Calculated properties

Crystal	Space group	Method	Volume per atom [Å³/atom]
KTa$_{50}$Te$_{10}$	I4/m, tetragonal	r2SCAN	21
Sr5Bi6NiO12Cl6	Amm2	r²SCAN+rVV10	19
MnBe4Al	F-43m	r2SCAN	10
CsHgF$_{2}$	P$\bar{4}$m2, tetragonal	HSEsol	27
Bi$_{2}$Tc$_{2}$O$_{7}$	Ima2, orthorhombic	r2SCAN	13
Ca2MnAl3	C2	r2SCAN	21
InAl$_{3}$N$_{4}$	Cm, monoclinic	r2SCAN	12
Pb2AlOsO6	Fm-3m	r2SCAN	12
Ca$_{3}$Sb	C2/m, monoclinic	r2SCAN	35
Mg$_{2}$B$_{5}$	C2/m, monoclinic	r2SCAN	10
Sc$_{2}$TcO$_{5}$	C2/c, monoclinic	r2SCAN	12
CaSiF6	Fm-3m	r²SCAN+rVV10	15